{"formula": "otherwise H-terminated Ge(001)-(2×1)", "case": "reaction GeCl3* + H* → GeCl2* + HCl(g) (elimination from an adsorbed fragment; the group's Cl leaves with the other site's H) at neighbouring atoms of two dimers in one row (Ge-GeCl3 and Ge-H), 2.56 nm² surface cell", "xc": "RPBE//r²SCAN+rVV10", "remark": "not checked against measurements; the path ends above the lowest product, and the step's own rise may be far lower; the path's product lies well above the lowest", "overall barrier (largest rise from any state to a later one, desorption included) [eV]": 1.84}
{"formula": "fcc Ir Σ5(210)[001] STGB (Th on a host site at the boundary)", "case": "1 Th atom per 0.17 nm² of GB, loaded normal to the GB at 0 K, lateral dimensions fixed, 30-site bicrystal, minimum width 3.9 Å, GB spacing 13 Å, strain relative to the clean bicrystal length, tension positive", "xc": "r2SCAN", "normal stress (at 21% strain) [GPa]": 22.7}
{"formula": "amorphous In-Ga-Zn-O (In:Ga:Zn = 2:1:2)", "case": "O atom (bonded to 2 Ga and 2 Zn; 3.43 Å from the defect) at an O vacancy with one H 3.5 Å away (charge -1; as H on metal; the missing O was bonded to 2 In and 1 Zn; the metals nearest to the vacant site are In at 1.6 Å, Zn at 1.7 Å, Zn at 1.8 Å, In at 3.6 Å and Zn at 4.0 Å)", "xc": "r2SCAN", "remark": "not checked against measurements; a learned potential made the glass; metals trap two of the electrons, and in HSE06 such forms are almost never as stable as charge +1; without the cell's charged background, about 0.2 eV higher per unit of positive charge; with the core hole its sign may differ", "initial-state O 1s binding-energy shift (relative to its element's mean in the defect-free film) [eV]": 0.40, "initial-state O 1s binding-energy shift (relative to the same atom without the defect) [eV]": 0.05}
{"formula": "HfSiO4", "sg": "I4_1/amd", "case": "scandium-for-hafnium substitution, charge +1, spin 1, about C1 symmetry, nucleus: Si with 4 O at 1.60 to 1.71 Å, 1.71 Å from the atom with the most spin", "xc": "PBEsol on HSE06 geometries", "remark": "a lower, rearranged state exists", "net spin on the atom (in its Voronoi cell) [electrons]": -0.006}
{"formula": "a-In-Zn-O (cation ratio In:Zn = 1:2)", "case": "18 O atoms (those within 4 Å of the defect) at an O vacancy with one H 3.9 Å away (charge -1; as H on metal; the missing O was bonded to 1 In and 3 Zn; the metals nearest to the vacant site are In at 1.7 Å, Zn at 1.8 Å, In at 2.4 Å, In at 2.5 Å and Zn at 3.2 Å)", "xc": "r2SCAN", "remark": "not checked against measurements; a learned potential made the glass; it may ionize in a larger cell; metals trap two of the electrons, and in HSE06 such forms are almost never as stable as charge +1; includes a lasting rearrangement of the glass; without the cell's charged background, about 0.2 eV higher per unit of positive charge", "mean initial-state O 1s binding-energy shift (relative to the same atoms without the defect) [eV]": -0.05}
{"formula": "Si2H6 adsorbed on the Mo(321) surface with 1.8 preadsorbed acetylacetonate ligands per nm²", "case": "1.67 nm² cell, acac: acetylacetonate", "xc": "r²SCAN+rVV10//rev-vdW-DF2", "remark": "the same calculation in rev-vdW-DF2 missed its lab check on clean surfaces; an adsorbed state may be short-lived; only a state on top of the layer, and a chemisorbed one may have been missed; it may split as it lands; the layer has a lower arrangement that the search missed", "adsorption energy (negative if bound) [eV]": -0.41}
{"formula": "monoclinic HfO2", "sg": "P2_1/c", "case": "defect pair of an yttrium-for-hafnium substitution and an yttrium-for-hafnium substitution, charge -1, spin 1/2, about C1 symmetry, nucleus: O with 2 Hf at 2.00 to 2.09 Å and 1 Y at 2.17 Å, 2.82 Å from the atom with the most spin", "xc": "HSE06", "remark": "a lower, rearranged state exists", "isotropic ¹⁷O hyperfine coupling a [MHz]": -5.17, "axial ¹⁷O hyperfine coupling b (A∥ = a + 2b) [MHz]": -4.73, "quadrupole coupling eQVzz/h of ¹⁷O [MHz]": 1.34, "field-gradient asymmetry η": 0.18, "net spin on the atom (in its Voronoi cell) [electrons]": 0.026, "net s spin on the atom (in its PAW sphere) [electrons]": 0.001}
{"formula": "the reaction Al(CH3)3* → Al(CH3)2* + CH3* on Ru(0001) precovered with 9.8 O per nm²", "case": "1.02 nm² cell", "xc": "RPBE//rev-vdW-DF2", "remark": "an adsorbed state may be short-lived; no saddle, as the path falls straight to the products; the reactant is unbound in this method, so this means little; the top lies below the separated reactants or products", "energy of the proposed path's top above the adsorbed reactant [eV]": -0.48}
{"formula": "the aqueous cleavage of the Ti-N bond of Ti(NH2)3-NHTi(NH2)3 (a cluster model of a nitrogen-rich nitride of Ti) by HF with H3O⁺", "case": "3 further explicit waters, etchant at 1 mol/L, its parts already together, a path on which the metal first binds the new group", "xc": "ωB97M-V/SMD//B3LYP-D4", "remark": "this method missed its lab check; the metal has fewer neighbors than in many solids, so may react far more easily than its film; the metal may hold too few waters; ωB97M-V's barriers on metals are below measured ones; forms with a further bridge, which can be much lower, were left out", "gas-phase electronic part of the Gibbs energy barrier at 25 °C [kJ/mol]": 31.0, "continuum solvation part of the Gibbs energy barrier at 25 °C [kJ/mol]": 19.1, "zero-point part of the Gibbs energy barrier at 25 °C [kJ/mol]": -3.8, "thermal enthalpy part of the Gibbs energy barrier at 25 °C [kJ/mol]": -2.2, "entropic (-TΔS) part of the Gibbs energy barrier at 25 °C [kJ/mol]": 6.0}
{"formula": "heavily doped SiGe (F-43m) with 3.12% substitution of Ge by O ([O] = 7.3×10²⁰ cm⁻³)", "case": "ordered alloy, periodic array of neutral dopants, at the undoped r2SCAN lattice, site symmetry mm2, no spin-orbit coupling", "xc": "LAK on r²SCAN geometries", "remark": "not checked against measurements", "computed mean energy of the impurity band in the gap (above the valence band edge) [eV]": 0.63, "computed bottom of the impurity band in the gap (above the valence band edge) [eV]": 0.43, "computed top of the impurity band in the gap (above the valence band edge) [eV]": 0.88, "filling of the impurity band in the gap [%]": 0.0, "share on O of the impurity band in the gap [%]": 2, "share on O's neighbors of the impurity band in the gap [%]": 44}
{"formula": "Si(100)-(2×1):Br with one Br on each dimer atom", "case": "etch step (*Si)2SiBr2 + Cl(g) → (*Si)SiBr2Cl + *Si• (Cl• breaking the Si-Si back bond; once the site has reacted with 1 Br2), 1.18 nm² surface cell", "xc": "RPBE//r²SCAN+rVV10", "remark": "not checked against measurements; includes the strain of a crowded layer; one ligand starts as a bridge to another atom; without the halogen atom's spin-orbit coupling", "adsorption energy before reaction (negative if bound) [eV]": -0.34}
{"formula": "a shorted capacitor of polar (Pca21) ZrO2 (001) between W(110) electrodes", "case": "8 cation planes thick, bcc W strained to fit the film, abrupt single-domain model, polarization counted from cubic fluorite, with 1/2 O removed and 1/2 N added for each outermost cation at its top interface, polarized toward the top interface", "xc": "TASK on r²SCAN+rVV10 geometries", "remark": "not checked against measurements", "shift of the top interface's electron barrier from the stoichiometric interface's [eV]": -0.63}
{"formula": "F⁻-mediated Si–Si scission of SiF3-Si(SiH3)(GeH3)2 (a cluster representing SiGe) in aqueous medium", "case": "with 3 extra explicit water molecules and 1 M etchant, via an associative route", "xc": "ωB97M-V/SMD//B3LYP-D4", "remark": "this method missed its lab check; no saddle was found, so a constrained structure stands in for it", "Gibbs energy of the first transition state relative to the separated reactants (Si-F forms, 25 °C) [kJ/mol]": 27.8}
{"formula": "a free-standing (001) film of 6 cation layers cut from polar orthorhombic (Pca21) Hf0.5Zr0.5O2", "case": "polar axis c, Hf and Zr in alternate planes, 1×2 cell, with 2 × (OH⁻ added on the positive face and H⁺ added on the negative face), doped with 2 Dy for Hf and 1 O vacancy per 53 Å² cell, dopants in the outermost cation layer at the polarization's positive face", "xc": "one-shot HSE06 on r²SCAN+rVV10 orbitals and geometries", "remark": "not checked against measurements; includes a lasting rearrangement of the host", "solution energy (taking up bixbyite Dy2O3 and giving off monoclinic HfO2) [eV per Dy]": -0.248}
{"formula": "rearranged form of fluorinated hexagonal La2O3(0001), with F, after adsorbing 5.0 HF per nm²", "case": "reaction HF(g) → HF(surface, split or whole), 1.20 nm² cell", "xc": "HSE06//r²SCAN+rVV10", "remark": "not checked against measurements; a rebuilt layer, which a real surface needn't reach", "mean reaction energy (from zero up to this coverage) [eV]": -1.48, "mean reaction energy (from 3.3 per nm² up to this coverage) [eV]": -1.81}
{"formula": "Ti(0001) with adsorbed W(CO)6 and no other surface species or termination layer", "case": "molecular adsorption, coverage 0.84 nm⁻²", "xc": "vdW-DF2", "remark": "the same calculation in r2SCAN+rVV10 missed its lab check", "adsorption energy (negative if bound) [eV]": -8.10}
{"formula": "cleavage of the Si–N bond by aqueous OH⁻ in the Si(OH)3-N(CH3)SiH3 cluster model of SiCN", "case": "with 3 extra explicit water molecules and 1 M etchant, via an associative route", "xc": "r²SCAN-D4/SMD//B3LYP-D4", "remark": "this method missed its lab check; ωB97M-V's Si-N barriers are far below those from measured etch rates", "Gibbs energy barrier at 25 °C (largest rise from the reactants or any minimum reached first) [kJ/mol]": 62.6, "log10 of the Eyring rate per bond in s⁻¹ (25 °C, 1 mol/L of etchant)": 1.8}
{"formula": "gas-phase dissociation InMe2Ph → InMe2 + Ph", "xc": "CCSD(T)//ωB97X-D3(BJ)", "remark": "not checked against measurements", "bond dissociation energy at 0 K [eV]": 3.27}
{"formula": "the reaction Rh(acac)(cod)* → Rh(cyclo[CCH2CH2CHCHCH2CH2CH])(acac)* + H* on Rh(211) precovered with 7.9 O per nm²", "case": "1.78 nm² cell, acac: acetylacetonate, cod: 1,5-cyclooctadiene", "xc": "rev-vdW-DF2", "remark": "the surface itself rearranges", "C-H distance in the transition state (breaking bond) [Å]": 1.64, "magnitude of the transition state's imaginary frequency (rigid slab) [cm-1]": 800, "net Bader charge on the adsorbate in the transition state [e]": 0.64, "zero-point correction to the forward barrier [eV]": -0.18}
{"formula": "NiSi2(111)/TiN(111) coincidence interface with Si and Ti terminations respectively, Al on a Si site", "case": "solute on an Si site 2.4 Å from the interface, one per 0.88 nm², 7:12 cell match, 10.9° rotation, TiN strain -2.8% and -2.8%", "xc": "r2SCAN", "remark": "not checked against measurements; an idealized interface, with no sites tried inside the TiN; the solute relaxes over 1 Å off that site", "segregation energy from a substitutional site in bulk NiSi2 (negative if bound) [eV]": 0.68}
{"formula": "α-quartz SiO2", "case": "defect pair of copper in an interstitial position and a carbon-for-oxygen substitution, spin magnetic moments of 1 and 0 μB in charge states 0 and -1, respectively, metastable in charge state 0", "xc": "DD-r²SCAN", "remark": "such values missed their lab check", "vertical emission energy if radiative (electron capture at charge 0) [eV]": 3.01, "vertical photoionization energy (electron release from charge -1) [eV]": 5.79, "vertical emission energy if radiative (hole capture at charge -1) [eV]": 4.79, "vertical photoionization energy (hole release from charge 0) [eV]": 7.57}
{"formula": "beta-Ga2O3", "sg": "C2/m", "case": "defect pair of a sulfur-for-oxygen substitution and a lithium-for-gallium substitution, spin-1/2 center with net charge +1 and roughly C1 symmetry, on the gallium site surrounded by 4 O at 1.84 Å on average and the oxygen site surrounded by 3 Ga at 1.91 Å on average", "xc": "PBEsol on HSE06 geometries", "remark": "this charge is never the stable one", "net spin on all the Ga atoms [electrons]": 0.03, "net spin on all the Li atoms [electrons]": 0.00, "net spin on all the O atoms [electrons]": 0.40, "net spin on all the S atoms [electrons]": 0.57}
{"formula": "adsorbate-free W(110)", "case": "band of the bend of CH bonded to two C and Ru (the 2nd highest in wavenumber of 6 such; one mode per cell) at the reacting site after the step RuCp2 → Ru(C5H5)* + C5H5*, cell area 1.1 nm²", "xc": "rev-vdW-DF2", "remark": "such values missed their lab check in r2SCAN+rVV10; the product may have lower forms", "harmonic wavenumber [cm-1]": 1241}
{"formula": "cubic Sc2O3", "case": "defect pair of a nitrogen-for-oxygen substitution and a magnesium-for-scandium substitution, most favourable atomic arrangement for each defect charge", "xc": "HSE06", "remark": "not checked against measurements", "relaxation volume (charge +2, Fermi level at the valence band top) [Å³]": 5.5, "relaxation volume (charge +2, Fermi level at the conduction band bottom) [Å³]": 8.1}
{"formula": "hexagonal GaN", "case": "defect pair of a manganese-for-gallium substitution and a boron-for-gallium substitution, charge -1, spin 5/2, about C1 symmetry, nucleus: Ga with 4 N at 1.91 to 1.96 Å, 3.2 Å from the atom with the most spin", "xc": "DD-PBE0 on HSE06 geometries", "quadrupole coupling eQVzz/h of ⁶⁹Ga [MHz]": -9.14, "net spin on the atom (in its Voronoi cell) [electrons]": 0.007}
{"formula": "calcium- and silicon-codoped wurtzite AlN, with 16.7% and 16.7% of cation sites occupied, respectively", "case": "(0001) film, -1% biaxial strain, Al32Ca8Si8N48 SQS cell, homogeneous polarization switching via the h-BN-like structure", "xc": "HSE06 on r²SCAN+rVV10 geometries", "remark": "not checked against measurements", "switching barrier [meV per formula unit]": 535.0}
{"formula": "reaction CH* → C* + H* on Si-terminated tetragonal WSi2(112) precovered with 4.8 Cl per nm²", "case": "surface cell area 1.24 nm²", "xc": "harmonic transition-state theory on r²SCAN+rVV10//rev-vdW-DF2", "remark": "the same calculation in rev-vdW-DF2 missed its lab check on clean surfaces' barriers; the surface itself rearranges", "log10 of the forward rate constant in s⁻¹ (200 °C)": -6.0, "log10 of the forward rate constant in s⁻¹ (300 °C)": -2.6, "log10 of the forward rate constant in s⁻¹ (400 °C)": -0.2, "log10 of the backward rate constant in s⁻¹ (300 °C, per site at unit coverages)": 7.5}
{"formula": "nickel at the coincidence-lattice interface between Ru(0001) and the N-terminated (0001) face of WC-type TaN", "case": "solute on an Ru site 1.0 Å from the interface, one per 1.01 nm², 16:13 cell match, 13.9° rotation, TaN strain 2.2% and 2.2%", "xc": "r2SCAN", "remark": "not checked against measurements; an idealized interface, with no sites tried inside the TaN", "segregation energy from a substitutional site in bulk Ru (negative if bound) [eV]": -0.30}
{"formula": "zinc-blende InP", "sg": "F-43m", "case": "Cd on In's site next to S on P's site, charge 0, atom: Cd with 3 P at 2.52 Å and 1 S at 2.70 Å, part of the defect", "xc": "r2SCAN", "Bader charge of Cd (ground state) [e]": 0.65}
{"formula": "Ta at the coincidence interface of Cu(001) with TiN(001)", "case": "substituting for Cu 3.0 Å from the interface plane, one solute atom per 0.83 nm², matched at 13:9 surface cells, rotated by 33.7°, TiN strained by 1.5% and 1.5%", "xc": "r2SCAN", "remark": "not checked against measurements; an idealized interface, with no sites tried inside the TiN", "segregation energy from a substitutional site in bulk Cu (negative if bound) [eV]": -0.76}
{"formula": "P-4m2 Si3Ge with 7.5×10²⁰ V atoms/cm³ occupying 2.08% of the Si positions", "case": "ordered alloy, periodic neutral dopants, site beside 2 Si and 2 Ge, undoped r2SCAN lattice, site symmetry mm2", "xc": "r2SCAN", "remark": "not checked against measurements; another form is close in energy, and other methods may prefer it", "mean nearest-neighbor distance of V [Å]": 2.447, "shortest nearest-neighbor distance of V [Å]": 2.438, "longest nearest-neighbor distance of V [Å]": 2.457, "displacement of V from the lattice site [Å]": 0.05, "magnetic moment per dopant [μB]": 1.03, "mean nearest-neighbor distance of the replaced atom in the undoped host [Å]": 2.379}
{"formula": "cyclo[CCHCHCHCH]* → CHCHCHCCH* on the Al-terminated (100) slab of NiAl", "xc": "harmonic transition-state theory on rev-vdW-DF2", "remark": "this method missed its lab check on barriers", "log10 of the forward rate constant in s⁻¹ (200 °C)": -2.0, "log10 of the forward rate constant in s⁻¹ (300 °C)": 0.7, "log10 of the forward rate constant in s⁻¹ (400 °C)": 2.5, "log10 of the backward rate constant in s⁻¹ (300 °C)": -1.5}